First-principles data

At the r²SCAN+U level, triclinic La$_{4}$Co$_{3}$IO$_{14}$ [P1, No. 1] shows a formation energy of -2.21 eV per atom.